r2SCAN predicts that Sb migration by the vacancy mechanism in Ni2Al3 (space group P-3m1) (starting from Sb on Ni's site and a vacancy of Ni, whose lowest pair has Sb moved to Al's site) has a local magnetic moment on Sb in the most stable configuration of 0 μB, a relaxation volume in the lowest-energy state of 11.6 Å^3, a shortest Sb–Ni interatomic distance in the most stable configuration of 2.65 angstrom and a shortest Sb–Al interatomic distance in the most stable configuration of 2.75 angstrom.